formula, symmetry, theory, result, experiment
AgF2, I41/a, r²SCAN, mass density 3.84 g/cm^3; decomposition energy ΔE_d (compound minus competing phases) 99 meV per atom; cohesive energy E_c 2.77 eV atom⁻¹, "AgF2 (orthorhombic, Pbca): density = 5.942 g/cm³"
Mn(AsF6)F2, No. 44, r2SCAN+U+rVV10, mass density 3.88 g/cm^3; decomposition energy ΔE_d (compound minus competing phases) 64 meV per atom, -